## TiSn2As4 (space group P-3m1)
r2SCAN+rVV10 results
net magnetic moment μ: 0.00 μB/atom

## zirconium titanium nitride (Zr2TiN4) (space group Amm2, no. 38)
r2SCAN meta-GGA results
formation energy: -1.73 eV per atom

## terbium osmium oxide (Tb6OsO12) (space group R-3, no. 148)
r2SCAN meta-GGA results
remark: not an altermagnet
transport spin polarization for the optimal current direction: 0.00 %
max. AM spin splitting: 0.00 eV
avg. altermagnetic splitting ΔE_avg: 0.000 eV

## lead copper oxide (PbCu2O4) (space group P4_2/mmc, no. 131)
r2SCAN meta-GGA results
net magnetic moment μ: 0.00 μB/atom